Computed values

At the DD-PBE0 on HSE06 geometries level, Si on N's site next to interstitial O in beta-Si3N4 in P63/m (charge 0, spin 1/2, on the N site with 3 Si at a mean 1.74 Å, about C1 symmetry) (remark: this charge is never the stable one) shows a summed spin population Σρ(N) of 0.23 electrons, a summed spin population Σρ(O) of 0.04 electrons and a summed spin population Σρ(Si) of 0.72 electrons.